Within DD-PBE0 on HSE06 geometries, a substitutional Ga impurity at the Hf site next to a substitutional La impurity at the Zr site in ordered Hf0.5Zr0.5O2 (Pc) (polar orthorhombic phase, Hf and Zr in alternate (001) planes, charge -1, spin 1/2, about C1 symmetry) (remark: this charge is never the stable one) is found to have a total spin population on the Ga atoms of -0.01 electrons, a total spin population on the Hf atoms of 0.00 electrons, a total spin population on the La atoms of 0.02 electrons, a total spin population on the O atoms of 1.02 electrons and a total spin population on the Zr atoms of -0.02 electrons. Within harmonic transition-state theory on optB88-vdW//rev-vdW-DF2, the elementary step SiH2I2* → SiH2I* + I* on the Ni/Si-terminated NiSi(111) surface precovered by 1.9 Me-amd nm⁻² (1.54 nm² cell, Me-amd: N,N'-dimethylacetamidinate) (remark: the same calculation in rev-vdW-DF2 missed its lab check on clean surfaces' barriers; the layer rearranges into a higher form than its reference, and a lower one may exist; the saddle has no imaginary mode on a rigid slab; the search may have missed a lower arrangement of the layer; the barrier may be too low, as DFT didn't follow the whole path; may be too fast, as any rise to the separated fragments isn't counted) is found to have a log₁₀(k_−1/s⁻¹), reverse step, per site with θ = 1 for each reacting adsorbate, T = 300 °C of 0.9.